Calculated properties

Ge in place of one Ti atom 1.3 Å below the Si-terminated C49-TiSi2(021) surface, axes a < c < b, Ge relaxes off the site by rev-vdW-DF2 (remark: the real surface would probably be partly covered by its own adatoms; a host atom moved far off its site) => height of Ge above the clean surface's top atoms -0.16 Å, displacement of Ge from the lattice site 1.78 Å, distance from Ge to the nearest Si 2.52 Å, distance from Ge to the nearest Ti 2.83 Å, Bader charge of Ge -0.07 e, largest displacement of a host atom 1.47 Å